DFT results

MoW3Se2S6 (space group #187) / r2SCAN+rVV10 / shear modulus: 41.1 GPa / E: 99.7 GPa / Poisson's coefficient ν: 0.21 / ρ: 7.38 g/cm3 / bulk modulus −V(∂P/∂V): 40.5 GPa / universal anisotropy index (5G_V/GR + KV/KR − 6): 5.7